r²SCAN+D3(BJ)-ATM+SOC gives V4GeSiN2 (P-6m2) (remark: doubtful: it includes the strain energy of another functional's geometry) an E_f of -0.8 eV per atom.
r²SCAN+SOC gives Zr4NbCN4 (R-3m) an average DOS within approximately ±0.4 eV of the Fermi level of 0.314 states/eV per atom.
r2SCAN gives a (101)-oriented surface of Zr2TiGa2 (P4/mbm) (9.9 Å thin film) (remark: doubtful) an electron work function of 3.6 eV.
r2SCAN predicts that GaAl4PAs4 (Cm) (remark: doubtful) has an average electron effective mass of 0.32 m_e.
DD-r²SCANH predicts that Mg2Cd5HgTe8 (Cm) has a calculated largest eigenvalue gap in the neighborhood of the Fermi level of 1.988 eV and a calculated E_gap (HOMO-LUMO) of 1.988 eV.
r2SCAN predicts that a bismuth dopant on a lead site in Na2CdPbO4 (P2/m) (1 out of 4) has a cell length a of 5.790 Å, a lattice parameter b of 3.352 Å, a c-axis lattice parameter of 5.785 Å, an average of the 6 shortest interatomic distances from the doping site of 2.258 Å and a volumetric strain based on volume per atom of 0.870 %.
HSEsol predicts that neutral zinc on the germanium site in Ba4Zn3Ge (Pmm2) (32-atom supercell) has an average DOS within approximately ±0.4 eV of the Fermi level of 0.738 states/eV per atom.
PBEsol predicts that the (10-11) surface of AgCu2Al4 (R-3m) (12.0 Å film) has a surface formation energy of 1.2 J m⁻².
rVV10 predicts that a sheet of HfSSe (C2/m) (1 layer) has a cleavage energy of 0.4 J m⁻².
HSE06 gives a (010)-oriented surface of Be2ZnSe3 (Cc) (16.9 Å thin film) a calculated energy gap of 3.4 eV.
MS-PBEl predicts that a (10-10) film of Be2Re (approximately 11 Å thick, with Ga on the outermost Be sites) has an average DOS within approximately ±0.2 eV of the Fermi level of 0.420 states/eV per atom.
PBEsol gives Cu5NiSb2 (I4/mmm) an average DOS within approximately ±0.4 eV of the Fermi level of 0.381 states/eV per atom and an enthalpy of mixing ΔH_mix from the Pm-3m end members Ni3Sb and Cu3Sb of 2.332 meV per atom.
PBEsol+SOC predicts that an indium dopant on a palladium site in pyrite-type palladium diselenide (1 out of 8) (remark: doubtful) has a substitutional energy of 0.5 eV.
r2SCAN predicts that a (010)-oriented surface of Pd4Cu3In2 (C2/m) (6.0 Å thin film) has a surface formation energy of 1.4 J m⁻².
r²SCAN+rVV10 gives the (110) surface of MnNiN2 (I-42d) (9.0 Å film) a surface formation energy of 1.8 J m⁻².
r2SCAN gives the (10-10) surface of Au2Sn3 (R-3c) (8.4 Å film) (remark: doubtful) an average DOS within approximately ±0.2 eV of the Fermi level of 0.352 states/eV per atom.
HSE06 gives an antimony dopant on a zinc site (site 1 of 4) in HgZn4S2Te3 (Cm) (1 out of 12) a calculated largest eigenvalue gap in the neighborhood of the Fermi level of 0.695 eV, a calculated E_gap (HOMO-LUMO) of 0.000 eV, a cell spin magnetic moment of 1 μ_B and a largest local spin magnetic moment μ_spin of 0.288 μ_B.
SevenNet-0 (machine-learned potential) gives FePt2Zn (P4/mmm) a minimum optical phonon frequency ω_min at the Γ point (imaginary modes negative) of 54.80 1/cm.
rVV10 predicts that a sheet of ZrMoSe4 (Cm) (2 layers) has a cleavage energy of 0.5 J m⁻².
HSE06 gives a (010)-oriented surface of LuYO4 (Cm) (9.1 Å thin film) an electron affinity of 1.2 eV.
PBEsol gives MoIr4Cu3Al4 (C2) an average DOS within approximately ±0.4 eV of the Fermi level of 0.488 states/eV per atom.
HISS gives a (110)-oriented surface of Zr2RuZn (P4/mmm) (6.9 Å thin film) a calculated energy gap of 0.0 eV.
PBEsol predicts that a (100) film of FeIr2Pt (with a thickness of about 8 Å) has a calculated energy gap of 0.0 eV.
HSEsol gives a cadmium dopant on a thallium site (site 1 of 4) in Tl4SiS4 (Cc) (doped with 6.25% cadmium) a calculated largest eigenvalue gap in the neighborhood of the Fermi level of 1.042 eV, a calculated E_gap (HOMO-LUMO) of 0.532 eV, a cell spin magnetic moment of 1 μ_B and a largest local spin magnetic moment μ_spin of 0.155 μ_B. In experiments on undoped Tl4SiS4 (phase not stated), the band gap is 2.2 eV.